Computed values

- Ta2TiS6 (space group C2/m, No. 12): r2SCAN+rVV10 heat of formation -1.3 eV atom⁻¹